Relaxed structures from a DFT study of Cu substituting for Si at the coincidence interface of Si-terminated CoSi2(111) with N-terminated wurtzite AlN(000-1)

They can include metastable forms and reference structures, such as a clean host or a free molecule. Learned potentials proposed many of the starting structures, and made any amorphous part.

A periodic cell (Al52Co36CuN52Si71), relaxed in r2SCAN with the first 53 atoms held:
212
Lattice="11.2757 0 0 -5.6379 9.765 0 -1.1469 0.1713 22.6088" pbc="T T T"
Co 1.336 0.037 0.411
Co 5.09 0.062 0.425
Co 3.143 3.246 0.444
Co -0.554 3.274 0.433
Co -2.417 6.636 0.377
Co 5.113 6.554 0.401
Co 3.284 9.759 0.373
Co 6.971 3.286 0.582
Si -0.534 5.492 1.172
Si 3.195 5.456 1.185
Si 1.358 8.713 1.197
Si 5.07 2.213 1.343
Si 8.859 2.172 1.307
Si 6.989 5.485 1.274
Si 5.119 8.709 1.316
Si -2.42 8.757 1.317
Si 1.305 2.182 1.351
N 0.176 6.709 19.482
N 4.488 2.232 19.63
N 7.559 2.936 19.614
N -0.649 3.712 19.625
N 2.351 4.533 19.625
N 5.415 5.24 19.62
N -2.798 5.924 19.609
N 3.19 7.514 19.621
N -2.012 8.928 19.637
N 0.988 9.7 19.614
N 9.715 0.719 19.677
N 1.488 1.466 19.693
N -5.023 8.213 19.681
Al 6.229 1.706 20.177
Al 4.09 4 20.186
Al 7.144 4.7 20.184
Al -1.04 5.482 20.207
Al 1.856 6.281 20.202
Al -0.272 8.388 20.196
Al 3.259 0.918 20.273
Al -1.973 2.517 20.271
Al 1.117 3.248 20.291
Al 4.889 6.96 20.266
Al -3.301 7.631 20.295
Al 2.716 9.279 20.291
Al 0.179 0.21 20.4
Si 0.177 4.501 22.486
Si -5.459 7.832 22.547
Si 2.111 7.807 22.468
Si -1.71 7.852 22.473
Si -1.66 1.294 22.553
Si 2.057 1.276 22.568
Si 5.848 1.311 22.583
Si 3.943 4.515 22.59
Si -3.594 4.557 22.588
Co 0.189 6.721 22.59
Si -2.427 6.584 2.747
Si 1.34 6.568 2.726
Si 1.329 0.049 2.787
Si 8.859 0.043 2.75
Si 5.087 0.062 2.774
Si -0.545 3.283 2.776
Si 3.195 3.269 2.804
Si 6.967 3.289 2.847
Si 5.091 6.57 2.756
Co -0.524 5.489 3.441
Co 3.195 5.478 3.444
Co 6.965 5.495 3.519
Co 1.335 8.73 3.479
Co 1.31 2.183 3.632
Co 5.08 2.197 3.631
Co 8.864 2.186 3.58
Co 5.075 8.748 3.586
Co -2.423 8.752 3.567
Si -2.413 4.399 4.226
Si 1.331 4.386 4.295
Si 5.073 4.407 4.303
Si 3.193 7.637 4.32
Si -4.312 7.671 4.299
Si -0.538 7.659 4.292
Si -0.563 1.129 4.443
Si 6.983 1.115 4.387
Si 3.192 1.136 4.451
Si -0.517 5.515 5.739
Si 3.18 5.47 5.734
Si 8.854 2.223 5.839
Si 6.941 5.553 5.761
Si 1.343 8.742 5.809
Si -2.411 8.784 5.839
Si 1.308 2.157 5.924
Si 5.085 2.207 5.892
Si 5.016 8.816 5.886
Co -2.448 4.478 6.5
Co 1.341 4.413 6.6
Co 5.081 4.461 6.638
Co 3.137 7.59 6.62
Co -0.52 7.664 6.601
Co -4.324 7.791 6.599
Co 7.057 1.133 6.814
Co 3.183 1.108 6.864
Co -0.634 1.139 6.956
Si 6.969 3.37 7.147
Si -2.447 6.631 7.105
Si 5.07 6.651 7.084
Si -0.569 3.403 7.154
Si 3.196 3.323 7.278
Si -0.515 9.816 7.289
Si 1.272 6.545 7.449
Si 3.166 9.579 7.618
Si 1.303 0.098 7.688
Si -2.434 4.075 8.767
Si 5.114 3.796 8.904
Si 1.322 4.358 8.865
Si 3.256 7.096 8.91
Si -0.748 7.347 8.876
Si -4.484 7.673 8.863
Si 6.912 0.527 9.036
Co 5.336 6.009 9.132
Si -0.802 0.703 9.22
Co 3.451 2.306 9.285
Co 7.106 2.728 9.265
Co -0.528 3.026 9.316
Co -2.723 6.229 9.291
Co -1.017 9.595 9.454
Co 1.254 6.432 9.91
Cu 3.296 4.765 10.081
Co 2.883 9.059 10.109
Si 8.931 2.1 10.347
Si 6.978 4.803 10.264
Si -0.811 5.247 10.262
Co -4.774 9.53 10.262
Si 5.448 1.801 10.399
Si 1.345 2.505 10.411
Si 4.944 7.76 10.481
Si -2.856 8.11 10.482
Si 0.544 8.468 10.53
Si 2.954 0.709 10.665
N 9.178 2.354 12.12
N 1.11 3.047 12.144
N 7.084 4.744 12.084
N -1.051 5.35 12.08
N 6.058 1.711 12.151
N 1.921 6.171 12.15
N 4.977 7.099 12.172
N -3.103 7.728 12.244
N -0.092 8.454 12.237
N 2.776 9.218 12.22
N 0.246 0.17 12.268
N 4.055 4.003 12.29
N 3.215 0.899 12.419
Al -0.672 3.569 12.64
Al 9.762 0.604 12.731
Al 7.442 2.95 12.672
Al 2.344 4.451 12.717
Al 5.315 5.263 12.684
Al -2.796 5.916 12.665
Al 0.256 6.641 12.727
Al 3.162 7.464 12.713
Al -4.921 8.244 12.805
Al 1.112 9.783 12.816
Al 1.47 1.366 12.927
Al 4.413 2.299 12.875
Al -1.827 8.956 12.889
N 7.529 2.949 14.589
N -0.683 3.653 14.562
N 5.398 5.244 14.623
N -2.835 5.927 14.58
N 0.172 6.69 14.634
N 3.223 7.457 14.643
N 9.746 0.686 14.65
N 4.503 2.213 14.747
N 2.309 4.442 14.654
N -4.973 8.199 14.693
N -1.941 8.947 14.739
N 1.06 9.746 14.691
N 1.486 1.437 14.776
Al -1.995 2.432 15.203
Al 4.07 3.997 15.217
Al 7.116 4.71 15.203
Al -1.113 5.41 15.182
Al 1.924 6.2 15.204
Al 4.961 6.973 15.241
Al 2.804 9.212 15.237
Al 0.184 0.178 15.295
Al 3.226 0.941 15.316
Al 6.243 1.721 15.274
Al 1.041 3.199 15.268
Al -3.255 7.673 15.259
Al -0.212 8.448 15.26
N -1.981 2.45 17.119
N 4.084 3.984 17.141
N 7.129 4.702 17.116
N -1.115 5.425 17.077
N 1.93 6.223 17.1
N 4.954 6.978 17.148
N -0.248 8.461 17.133
N 2.785 9.231 17.141
N 0.181 0.192 17.191
N 3.214 0.94 17.201
N 6.25 1.711 17.165
N 1.054 3.206 17.164
N -3.283 7.685 17.154
Al 0.185 6.695 17.629
Al 4.503 2.223 17.726
Al 7.567 2.95 17.716
Al -0.677 3.697 17.724
Al 2.346 4.486 17.718
Al 5.396 5.228 17.713
Al -2.828 5.937 17.711
Al 3.213 7.481 17.716
Al -1.988 8.941 17.737
Al 1.043 9.708 17.72
Al 9.725 0.702 17.764
Al 1.476 1.45 17.779
Al -5.016 8.209 17.771

A periodic cell (Al52Co36CuN52Si71), relaxed in r2SCAN with the first 53 atoms held:
212
Lattice="11.2757 0 0 -5.6379 9.765 0 -1.1469 0.1713 22.6088" pbc="T T T"
Co 1.336 0.037 0.411
Co 5.09 0.062 0.425
Co 3.143 3.246 0.444
Co -0.554 3.274 0.433
Co -2.417 6.636 0.377
Co 5.113 6.554 0.401
Co 3.284 9.759 0.373
Co 6.971 3.286 0.582
Si -0.534 5.492 1.172
Si 3.195 5.456 1.185
Si 1.358 8.713 1.197
Si 5.07 2.213 1.343
Si 8.859 2.172 1.307
Si 6.989 5.485 1.274
Si 5.119 8.709 1.316
Si -2.42 8.757 1.317
Si 1.305 2.182 1.351
N 0.176 6.709 19.482
N 4.488 2.232 19.63
N 7.559 2.936 19.614
N -0.649 3.712 19.625
N 2.351 4.533 19.625
N 5.415 5.24 19.62
N -2.798 5.924 19.609
N 3.19 7.514 19.621
N -2.012 8.928 19.637
N 0.988 9.7 19.614
N 9.715 0.719 19.677
N 1.488 1.466 19.693
N -5.023 8.213 19.681
Al 6.229 1.706 20.177
Al 4.09 4 20.186
Al 7.144 4.7 20.184
Al -1.04 5.482 20.207
Al 1.856 6.281 20.202
Al -0.272 8.388 20.196
Al 3.259 0.918 20.273
Al -1.973 2.517 20.271
Al 1.117 3.248 20.291
Al 4.889 6.96 20.266
Al -3.301 7.631 20.295
Al 2.716 9.279 20.291
Al 0.179 0.21 20.4
Si 0.177 4.501 22.486
Si -5.459 7.832 22.547
Si 2.111 7.807 22.468
Si -1.71 7.852 22.473
Si -1.66 1.294 22.553
Si 2.057 1.276 22.568
Si 5.848 1.311 22.583
Si 3.943 4.515 22.59
Si -3.594 4.557 22.588
Co 0.189 6.721 22.59
Si 8.866 0.035 2.747
Si -2.417 6.577 2.743
Si 1.349 6.566 2.727
Si 1.343 0.041 2.789
Si 5.095 0.058 2.776
Si -0.534 3.273 2.775
Si 3.21 3.268 2.802
Si 6.98 3.286 2.847
Si 5.1 6.568 2.753
Co -0.513 5.482 3.438
Co 3.207 5.476 3.449
Co 6.972 5.497 3.525
Co 1.34 8.729 3.483
Co 1.331 2.182 3.615
Co 5.097 2.194 3.627
Co 8.877 2.172 3.58
Co -2.409 8.732 3.567
Co 5.084 8.74 3.575
Si -2.405 4.387 4.2
Si 1.345 4.378 4.301
Si 5.087 4.4 4.299
Si -0.527 7.645 4.309
Si 3.202 7.636 4.323
Si -4.303 7.667 4.297
Si -0.536 1.122 4.42
Si 3.212 1.118 4.42
Si 6.996 1.112 4.386
Si -0.494 5.497 5.736
Si 3.2 5.482 5.744
Si 6.958 5.57 5.777
Si 1.351 8.734 5.806
Si 1.339 2.159 5.903
Si 5.096 2.181 5.886
Si 8.899 2.169 5.853
Si -2.369 8.734 5.852
Si 5.021 8.785 5.862
Co -2.425 4.446 6.447
Co 1.375 4.421 6.604
Co 5.093 4.455 6.627
Co -0.469 7.611 6.639
Co 3.15 7.614 6.628
Co -4.315 7.802 6.602
Co 3.208 1.078 6.763
Co 7.069 1.113 6.818
Co -0.537 1.135 6.888
Si -0.546 3.404 7.124
Si 7.013 3.352 7.098
Si 5.085 6.635 7.141
Si -2.445 6.585 7.151
Si 3.204 3.271 7.252
Si -0.508 9.784 7.289
Si 1.331 6.483 7.509
Si 3.242 9.639 7.578
Cu -4.177 9.823 8.042
Si -2.421 4.121 8.744
Si 5.188 3.723 8.78
Si 1.444 4.214 8.887
Si -0.67 7.29 8.89
Si 3.221 7.275 8.886
Si -4.508 7.494 8.881
Si 6.962 0.537 9.043
Si -0.673 0.773 9.155
Co 7.13 2.752 9.24
Co 5.099 5.9 9.237
Co -0.522 3.066 9.295
Co 3.368 2.528 9.397
Co -2.605 6.255 9.361
Co -0.975 9.537 9.463
Co 1.468 6.258 10.069
Co 3.068 9.212 10.132
Si 6.991 4.883 10.202
Si 5.434 1.782 10.333
Si 8.958 2.084 10.325
Si 3.561 4.571 10.345
Si -0.749 5.215 10.275
Si 1.203 2.337 10.437
Si -2.927 8.121 10.497
Si 0.657 8.401 10.509
Co -4.903 9.479 10.459
Si 2.926 0.717 10.588
Si 4.962 7.676 10.551
N 6.035 1.752 12.121
N 9.175 2.366 12.117
N 3.959 4.113 12.124
N 7.054 4.77 12.06
N -1.045 5.352 12.098
N 1.078 3.036 12.162
N 1.897 6.194 12.2
N -0.078 8.459 12.205
N 2.767 9.246 12.231
N 4.938 7.093 12.254
N -3.124 7.746 12.269
N 0.218 0.17 12.38
N 3.197 0.919 12.376
Al 7.437 2.973 12.634
Al -2.804 5.927 12.643
Al -0.696 3.569 12.66
Al 5.322 5.302 12.699
Al 0.221 6.664 12.749
Al 9.741 0.63 12.764
Al 4.378 2.315 12.795
Al 2.235 4.468 12.77
Al 3.137 7.495 12.759
Al -4.94 8.241 12.847
Al 1.09 9.814 12.797
Al 1.468 1.366 12.947
Al -1.829 8.98 12.855
N 7.519 2.964 14.567
N -0.693 3.66 14.579
N 5.363 5.226 14.611
N -2.849 5.933 14.572
N 0.157 6.701 14.648
N 9.725 0.701 14.678
N 4.479 2.256 14.679
N 2.305 4.443 14.662
N 3.199 7.473 14.671
N -4.984 8.191 14.726
N -1.945 8.966 14.717
N 1.039 9.766 14.677
N 1.483 1.443 14.792
Al 6.225 1.745 15.246
Al -2.013 2.445 15.213
Al 7.106 4.714 15.195
Al -1.131 5.417 15.188
Al 1.907 6.213 15.222
Al 4.943 6.975 15.25
Al 0.171 0.182 15.299
Al 3.224 0.955 15.303
Al 1.024 3.195 15.284
Al 4.054 3.998 15.259
Al -3.255 7.683 15.256
Al -0.225 8.466 15.258
Al 2.781 9.234 15.251
N 6.235 1.722 17.143
N -1.993 2.458 17.124
N 7.118 4.709 17.108
N -1.124 5.431 17.079
N 1.921 6.223 17.106
N -0.255 8.469 17.129
N 2.773 9.238 17.148
N 0.174 0.197 17.194
N 3.216 0.948 17.189
N 1.047 3.211 17.17
N 4.075 3.984 17.153
N 4.944 6.976 17.151
N -3.283 7.691 17.152
Al 0.174 6.702 17.632
Al 4.498 2.223 17.738
Al 7.556 2.956 17.716
Al -0.687 3.702 17.729
Al 2.334 4.489 17.731
Al 5.392 5.233 17.723
Al -2.835 5.943 17.713
Al 3.204 7.487 17.721
Al -1.992 8.947 17.74
Al 1.033 9.718 17.721
Al 9.718 0.708 17.767
Al 1.473 1.452 17.781
Al -5.02 8.213 17.77

A periodic cell (Al52Co36CuN52Si71), relaxed in r2SCAN with the first 53 atoms held:
212
Lattice="11.2757 0 0 -5.6379 9.765 0 -1.1469 0.1713 22.6088" pbc="T T T"
Co 1.336 0.037 0.411
Co 5.09 0.062 0.425
Co 3.143 3.246 0.444
Co -0.554 3.274 0.433
Co -2.417 6.636 0.377
Co 5.113 6.554 0.401
Co 3.284 9.759 0.373
Co 6.971 3.286 0.582
Si -0.534 5.492 1.172
Si 3.195 5.456 1.185
Si 1.358 8.713 1.197
Si 5.07 2.213 1.343
Si 8.859 2.172 1.307
Si 6.989 5.485 1.274
Si 5.119 8.709 1.316
Si -2.42 8.757 1.317
Si 1.305 2.182 1.351
N 0.176 6.709 19.482
N 4.488 2.232 19.63
N 7.559 2.936 19.614
N -0.649 3.712 19.625
N 2.351 4.533 19.625
N 5.415 5.24 19.62
N -2.798 5.924 19.609
N 3.19 7.514 19.621
N -2.012 8.928 19.637
N 0.988 9.7 19.614
N 9.715 0.719 19.677
N 1.488 1.466 19.693
N -5.023 8.213 19.681
Al 6.229 1.706 20.177
Al 4.09 4 20.186
Al 7.144 4.7 20.184
Al -1.04 5.482 20.207
Al 1.856 6.281 20.202
Al -0.272 8.388 20.196
Al 3.259 0.918 20.273
Al -1.973 2.517 20.271
Al 1.117 3.248 20.291
Al 4.889 6.96 20.266
Al -3.301 7.631 20.295
Al 2.716 9.279 20.291
Al 0.179 0.21 20.4
Si 0.177 4.501 22.486
Si -5.459 7.832 22.547
Si 2.111 7.807 22.468
Si -1.71 7.852 22.473
Si -1.66 1.294 22.553
Si 2.057 1.276 22.568
Si 5.848 1.311 22.583
Si 3.943 4.515 22.59
Si -3.594 4.557 22.588
Co 0.189 6.721 22.59
Si -2.425 6.588 2.748
Si 1.339 6.576 2.729
Si 1.337 0.045 2.791
Si 5.089 0.064 2.775
Si 8.86 0.051 2.759
Si -0.541 3.302 2.778
Si 3.196 3.275 2.801
Si 6.978 3.298 2.847
Si 5.096 6.575 2.757
Co 3.194 5.485 3.443
Co -0.526 5.513 3.465
Co 6.973 5.499 3.523
Co 1.332 8.735 3.489
Co 1.311 2.188 3.622
Co 5.084 2.203 3.618
Co 8.877 2.206 3.587
Co -2.41 8.744 3.582
Co 5.077 8.752 3.585
Si -2.411 4.416 4.266
Si 1.33 4.389 4.289
Si 5.079 4.417 4.285
Si 3.201 7.644 4.32
Si -4.313 7.673 4.312
Si -0.534 7.674 4.35
Si -0.555 1.128 4.443
Si 3.192 1.135 4.433
Si 6.995 1.129 4.375
Si 3.187 5.485 5.734
Si 8.886 2.25 5.845
Si -0.511 5.548 5.769
Si 6.952 5.56 5.77
Si 1.356 8.754 5.805
Si 1.304 2.159 5.916
Si 5.094 2.236 5.86
Si -2.418 8.775 5.859
Si 5.033 8.81 5.891
Co 1.334 4.421 6.576
Co -2.424 4.521 6.568
Co 5.086 4.458 6.611
Co 3.146 7.615 6.62
Co -4.337 7.766 6.611
Co 3.177 1.109 6.808
Co 7.081 1.161 6.787
Co -0.497 7.7 6.755
Co -0.608 1.142 6.955
Si 7 3.381 7.125
Si 5.068 6.625 7.14
Si 5.147 0.143 7.206
Si 3.19 3.322 7.213
Si -0.548 3.407 7.178
Si -2.465 6.667 7.163
Si 1.337 6.469 7.481
Si 3.187 9.619 7.586
Si -4.319 9.786 7.721
Si 5.151 3.713 8.784
Si -2.441 3.974 8.814
Si 1.418 4.17 8.885
Si 3.215 7.225 8.883
Si -4.466 7.404 8.883
Si 6.904 0.482 9.018
Si -0.586 7.11 8.966
Si -0.761 0.674 9.208
Co 7.061 2.677 9.237
Co 5.094 5.89 9.228
Co 3.262 2.639 9.318
Co -0.523 2.958 9.328
Co -2.578 6.132 9.305
Co -0.899 9.323 9.269
Co 1.49 6.21 10.068
Co 2.935 9.123 10.139
Si 6.963 4.841 10.197
Co -4.752 9.426 10.189
Si 5.3 1.664 10.32
Si 8.906 2.006 10.345
Si 3.534 4.599 10.349
Si -0.733 5.095 10.294
Si -2.812 8.107 10.438
Si 1.285 2.259 10.459
Si 4.964 7.753 10.488
Si 0.664 8.364 10.518
Cu 3.102 0.695 10.611
N 7.057 4.742 12.043
N 6.037 1.712 12.101
N 9.165 2.329 12.113
N 3.972 4.104 12.107
N -1.037 5.309 12.093
N 1.081 3.006 12.162
N 1.909 6.16 12.192
N 4.966 7.116 12.188
N -3.105 7.704 12.208
N -0.068 8.425 12.197
N 2.773 9.218 12.225
N 0.255 0.156 12.264
N 3.237 0.909 12.613
Al 7.425 2.937 12.629
Al -2.799 5.899 12.635
Al 9.772 0.591 12.738
Al -0.688 3.525 12.665
Al 5.329 5.307 12.67
Al 0.23 6.634 12.747
Al 3.156 7.47 12.738
Al 4.398 2.288 12.824
Al 2.247 4.429 12.771
Al -4.9 8.243 12.802
Al -1.834 8.966 12.847
Al 1.09 9.788 12.794
Al 1.501 1.329 12.938
N 7.528 2.945 14.562
N -0.69 3.642 14.579
N 5.373 5.228 14.59
N -2.844 5.91 14.562
N 0.172 6.673 14.643
N 9.739 0.675 14.654
N 4.521 2.272 14.715
N 2.317 4.423 14.661
N 3.213 7.452 14.653
N -4.971 8.186 14.692
N -1.932 8.902 14.729
N 1.047 9.745 14.676
N 1.459 1.429 14.798
Al 3.235 0.933 15.221
Al -2.005 2.422 15.202
Al 7.11 4.697 15.183
Al -1.126 5.398 15.183
Al 1.92 6.193 15.215
Al 4.959 6.971 15.234
Al 2.79 9.214 15.236
Al 0.179 0.167 15.301
Al 6.24 1.728 15.255
Al 1.029 3.175 15.281
Al 4.071 3.996 15.262
Al -3.249 7.661 15.253
Al -0.217 8.439 15.257
N -1.988 2.445 17.119
N 7.121 4.699 17.102
N -1.121 5.421 17.078
N 1.928 6.216 17.103
N 4.952 6.97 17.141
N -0.245 8.457 17.132
N 2.781 9.228 17.14
N 0.176 0.183 17.197
N 3.221 0.938 17.156
N 6.247 1.709 17.152
N 1.052 3.206 17.172
N 4.081 3.985 17.159
N -3.285 7.678 17.152
Al 0.179 6.693 17.629
Al 4.499 2.211 17.72
Al 7.561 2.947 17.713
Al -0.682 3.692 17.724
Al 2.34 4.483 17.728
Al 5.397 5.228 17.719
Al -2.833 5.935 17.709
Al 3.211 7.479 17.714
Al -1.99 8.945 17.721
Al 1.04 9.707 17.717
Al 9.722 0.698 17.764
Al 1.486 1.441 17.763
Al -5.016 8.204 17.769

A periodic cell (Al52Co36CuN52Si71), relaxed in r2SCAN with the first 53 atoms held:
212
Lattice="11.2757 0 0 -5.6379 9.765 0 -1.1469 0.1713 22.6088" pbc="T T T"
Co 1.336 0.037 0.411
Co 5.09 0.062 0.425
Co 3.143 3.246 0.444
Co -0.554 3.274 0.433
Co -2.417 6.636 0.377
Co 5.113 6.554 0.401
Co 3.284 9.759 0.373
Co 6.971 3.286 0.582
Si -0.534 5.492 1.172
Si 3.195 5.456 1.185
Si 1.358 8.713 1.197
Si 5.07 2.213 1.343
Si 8.859 2.172 1.307
Si 6.989 5.485 1.274
Si 5.119 8.709 1.316
Si -2.42 8.757 1.317
Si 1.305 2.182 1.351
N 0.176 6.709 19.482
N 4.488 2.232 19.63
N 7.559 2.936 19.614
N -0.649 3.712 19.625
N 2.351 4.533 19.625
N 5.415 5.24 19.62
N -2.798 5.924 19.609
N 3.19 7.514 19.621
N -2.012 8.928 19.637
N 0.988 9.7 19.614
N 9.715 0.719 19.677
N 1.488 1.466 19.693
N -5.023 8.213 19.681
Al 6.229 1.706 20.177
Al 4.09 4 20.186
Al 7.144 4.7 20.184
Al -1.04 5.482 20.207
Al 1.856 6.281 20.202
Al -0.272 8.388 20.196
Al 3.259 0.918 20.273
Al -1.973 2.517 20.271
Al 1.117 3.248 20.291
Al 4.889 6.96 20.266
Al -3.301 7.631 20.295
Al 2.716 9.279 20.291
Al 0.179 0.21 20.4
Si 0.177 4.501 22.486
Si -5.459 7.832 22.547
Si 2.111 7.807 22.468
Si -1.71 7.852 22.473
Si -1.66 1.294 22.553
Si 2.057 1.276 22.568
Si 5.848 1.311 22.583
Si 3.943 4.515 22.59
Si -3.594 4.557 22.588
Co 0.189 6.721 22.59
Si -2.418 6.573 2.748
Si 1.349 6.568 2.719
Si 1.349 0.029 2.792
Si 5.092 0.048 2.777
Si 8.869 0.026 2.755
Si -0.529 3.269 2.778
Si 3.214 3.27 2.799
Si 6.972 3.277 2.849
Si 5.102 6.563 2.754
Co -0.506 5.484 3.436
Co 3.203 5.483 3.452
Co 6.97 5.488 3.525
Co 1.338 8.72 3.486
Co 1.347 2.175 3.611
Co 5.086 2.181 3.636
Co 8.873 2.168 3.569
Co -2.407 8.723 3.59
Co 5.094 8.726 3.585
Si -2.396 4.387 4.19
Si 1.349 4.373 4.284
Si 5.08 4.395 4.297
Si -0.523 7.64 4.333
Si 3.207 7.642 4.333
Si -4.299 7.654 4.344
Si -0.531 1.11 4.407
Si 6.995 1.099 4.386
Si 3.212 1.093 4.464
Si -0.483 5.485 5.733
Si 3.191 5.493 5.746
Si 8.89 2.157 5.833
Si 6.955 5.523 5.779
Si 1.348 8.727 5.811
Si 1.366 2.137 5.89
Si 5.1 2.153 5.897
Si -2.389 8.709 5.879
Si 5.08 8.765 5.882
Co -2.41 4.417 6.431
Co 1.39 4.375 6.587
Co 5.062 4.43 6.621
Co 3.161 7.636 6.649
Co -0.473 7.596 6.684
Co -4.308 7.693 6.678
Co -0.522 1.138 6.815
Co 7.064 1.104 6.825
Co 3.194 1.034 6.889
Si -0.548 3.379 7.104
Si 7.012 3.35 7.087
Si -2.414 6.531 7.186
Si 5.061 6.596 7.174
Si 3.228 3.236 7.257
Si -0.494 9.777 7.357
Si 1.363 6.451 7.508
Si 3.298 9.696 7.554
Si -4.321 9.748 7.702
Si -2.393 4.196 8.741
Si 5.212 3.736 8.787
Si 1.538 4.165 8.843
Si -4.521 7.346 8.926
Si 3.149 7.422 8.919
Si -0.566 7.413 8.992
Si 7.052 0.537 9.075
Si -0.597 0.947 9.067
Co 7.167 2.794 9.218
Co -0.472 3.197 9.296
Co 4.974 5.904 9.286
Co 3.438 2.462 9.391
Co -2.537 6.328 9.394
Co -0.956 9.623 9.511
Co 3.407 9.442 10.03
Co 1.803 5.974 10.094
Si 6.985 4.928 10.179
Si 5.522 1.799 10.347
Si 9.007 2.145 10.313
Si -0.672 5.291 10.281
Cu 1.074 8.365 10.337
Co -4.92 9.512 10.34
Si 1.22 2.36 10.424
Si 3.58 4.438 10.418
Si 4.953 7.718 10.536
Si -2.96 8.167 10.521
Si 2.907 0.717 10.615
N 7.058 4.797 12.034
N 6.043 1.778 12.111
N 9.187 2.41 12.104
N 1.078 3.045 12.149
N -1.034 5.391 12.081
N 2.754 9.257 12.147
N 3.978 4.081 12.174
N 1.897 6.213 12.186
N 4.933 7.115 12.227
N 0.211 0.181 12.337
N -3.177 7.761 12.272
N -0.199 8.475 12.311
N 3.173 0.929 12.385
Al 7.443 2.991 12.629
Al -2.801 5.955 12.642
Al 9.72 0.642 12.724
Al -0.69 3.606 12.653
Al 5.325 5.317 12.694
Al 0.209 6.741 12.732
Al 3.127 7.519 12.739
Al 1.032 9.764 12.718
Al 4.383 2.296 12.817
Al 2.236 4.489 12.772
Al 1.447 1.377 12.95
Al -4.958 8.264 12.851
Al -1.861 8.977 12.894
N 9.72 0.712 14.65
N 7.517 2.982 14.559
N -0.694 3.675 14.572
N 5.363 5.241 14.606
N -2.85 5.947 14.57
N 1.05 9.781 14.647
N 4.478 2.252 14.692
N 2.306 4.451 14.662
N 0.166 6.696 14.655
N 3.196 7.488 14.654
N -5.002 8.205 14.727
N 1.468 1.455 14.793
N -1.985 8.979 14.755
Al 6.233 1.741 15.233
Al -2.014 2.455 15.198
Al 7.106 4.726 15.192
Al -1.127 5.433 15.184
Al 1.904 6.223 15.217
Al 4.931 6.987 15.247
Al -0.229 8.478 15.21
Al 2.771 9.25 15.233
Al 0.156 0.195 15.299
Al 3.21 0.963 15.316
Al 1.019 3.21 15.283
Al 4.056 4.002 15.253
Al -3.272 7.693 15.267
N 6.236 1.726 17.139
N -1.994 2.463 17.116
N 7.116 4.713 17.107
N -1.128 5.436 17.08
N 1.924 6.23 17.107
N 4.94 6.981 17.15
N -0.256 8.477 17.11
N 2.772 9.244 17.14
N 0.168 0.204 17.195
N 3.208 0.958 17.2
N 1.044 3.219 17.171
N 4.075 3.99 17.151
N -3.293 7.693 17.161
Al 0.173 6.713 17.621
Al 4.499 2.227 17.733
Al 7.554 2.959 17.71
Al -0.69 3.709 17.725
Al 2.335 4.496 17.727
Al 5.39 5.237 17.719
Al -2.837 5.947 17.712
Al 3.201 7.494 17.717
Al -1.991 8.951 17.728
Al 1.029 9.719 17.71
Al 9.712 0.713 17.763
Al 1.468 1.459 17.78
Al -5.026 8.218 17.769
